Simulation summary

DFT-r2SCAN predicts that TaAu<sub>4</sub>Al (Cmmm) has a formation energy of -0.14 eV/atom.
optB86b-vdW predicts that BiO(NO<sub>3</sub>) (Ibca) has a formation energy of -0.85 eV/atom.
DFT-PBEsol gives CsSc<sub>2</sub>S<sub>3</sub> (P-3m1) a formation energy of -1.85 eV/atom.
DFT-r2SCAN gives BiBO<sub>3</sub> (P2<sub>1</sub>2<sub>1</sub>2<sub>1</sub>) a formation energy of -1.97 eV/atom.
DFT-r2SCAN predicts that MgWN<sub>2</sub> (P6<sub>3</sub>/mmc) has a formation energy of -0.98 eV/atom.
PBE0 gives Sr<sub>2</sub>HfO<sub>4</sub> (P4<sub>2</sub>/ncm) a formation energy of -3.27 eV/atom.
DFT-r2SCAN gives WRe<sub>2</sub>Ga<sub>3</sub>Si<sub>3</sub> (Pmmn) a formation energy of -0.23 eV/atom.
DFT-r2SCAN gives NbCoGa<sub>5</sub> (P4/mmm) a formation energy of -0.21 eV/atom.
DFT-r2SCAN gives CaHf<sub>3</sub>N<sub>5</sub> (Cmcm) a formation energy of -1.64 eV/atom.
DFT-r2SCAN predicts that ReOs2Ir (Cmcm) has a formation energy of -0.17 eV/atom.
DFT-r2SCAN gives Zr<sub>11</sub>C<sub>8</sub> (P2/m) a formation energy of -0.80 eV/atom.
r2SCAN+U gives CrSb2O6 (C2/c) a formation energy of -1.86 eV/atom.